First-principles data

Q: What does r²SCAN give for HgCdSi2P4 (#82) (constrained to the MgHgSi2P4 lattice)?
A: The calculated minimum vertical band gap is 1.511 eV.

Q: What does HSE06 give for α-gallium(III) oxide (#167) (-1.2% isotropic strain within the (10-10) plane)?
A: The calculated minimum vertical band gap is 4.979 eV, the strain energy per atom is 3.678 meV/atom and the mean biaxial stress (tension positive) is -4.853 GPa.
When unstrained Ga2O3 (corundum, R-3c) is measured, the smallest direct gap is 5.32 eV.